Simulation summary

MnSi2P4 [Cm] by PBEsol => formation energy -0.3 eV/atom
TiSnO2 [P2/m] by r2SCAN+U+rVV10 => formation energy -2.4 eV/atom
SrSc2TiS6 [No. 14] by r2SCAN => formation energy -2.0 eV/atom
GeS4 [No. 5] by r2SCAN+rVV10 => formation energy -0.2 eV/atom
Mn5Ga2Al [No. 123] by r2SCAN => formation energy -0.2 eV/atom
NiFeHfO5 [No. 2] by r2SCAN+U => formation energy -2.2 eV/atom
LuMnMoO4 [No. 74] by r2SCAN+U => formation energy -2.6 eV/atom
TaMn3Co4 [No. 139] by revTPSS => formation energy -0.1 eV/atom
Li3NbO3 [No. 31] by r2SCAN => formation energy -2.3 eV/atom
YBeGaO4 [No. 11], NSP calculation by r2SCAN => formation energy -2.9 eV/atom
BaTe [No. 63] by r2SCAN => formation energy -2.0 eV/atom [experiment: BaTe (NaCl type (B1), Fm-3m): formation enthalpy = -266 kJ/mol (298 K)]
AlSi3C3N [P3m1] by r2SCAN => formation energy -0.6 eV/atom